Crystal; Space group; Theory; net magnetic moment μ [μB per atom]
hexagonal ThRhSn; P-62m; r²SCAN; 0.00
Y3AlO; Pm-3m; r²SCAN; 0.00
monoclinic CaCuSi2; P2_1/m; r²SCAN; 0.00
orthorhombic K2Li2SnTe4; Ibam; r2SCAN+rVV10; 0.00